Calculated properties

strontium manganese trioxide (space group C222₁), under biaxial strain of +1.5% in the (001) plane
functional: DFT (PBEsol)
remark: not the ground state
longest center-to-vertex distance in the O coordination polyhedron: 1.959 Å
out-of-plane strain ε_⊥ for the (001) orientation: -0.765 %

Pb₂Se₂VO₈Cl (space group P2₁), at 6 GPa
functional: r2SCAN meta-GGA
longest center-to-vertex distance in the O coordination polyhedron: 1.957 Å
volume strain ε_V: -8.911 %

CuAuO (space group Cmme), at 6 GPa
functional: DFT-LDA
longest center-to-vertex distance in the O coordination polyhedron: 2.009 Å
volume strain ε_V: -5.394 %

CrVRbO₆ (space group Imma), at 2 GPa
functional: DFT-LDA
longest center-to-vertex distance in the O coordination polyhedron: 1.822 Å
volume strain ε_V: -1.398 %

Mn₄ZnCdO₈ (space group F222), under biaxial strain of +1.5% in the (001) plane
functional: DFT (PBEsol)
longest center-to-vertex distance in the O coordination polyhedron: 2.193 Å
out-of-plane strain ε_⊥ for the (001) orientation: -2.263 %

Mg2GaAl3O8 (space group Cm), +2.4% uniaxial strain along [010]
functional: DFT (PBEsol)
longest center-to-vertex distance in the O coordination polyhedron: 2.058 Å
avg. transverse strain ε_T: -0.877 %

HfO2 (space group Pca21)
functional: DFT (PBE)
longest center-to-vertex distance in the O coordination polyhedron: 2.266 Å

vaterite calcium carbonate (Ama2 model)
functional: DFT (PBE)
longest center-to-vertex distance in the O coordination polyhedron: 1.302 Å